DFT results

Within r2SCAN-D4//ωB97X-D3(BJ), SiCl(OH)3 + H2O → Si(OH)4 + HCl (gas-phase protonolysis) is found to have a reaction enthalpy ΔHr (298 K) of -14.5 kJ mol⁻¹. Within rev-vdW-DF2, HCN* → CH* + N* on Al/Cu-terminated θ-CuAl2(101) (remark: this method missed its lab check; the surface itself rearranges) is found to have a barrier height from the adsorbed reactant to the transition state of 0.94 eV and a transition-state energy referenced to the vapour-phase reactant of -0.55 eV.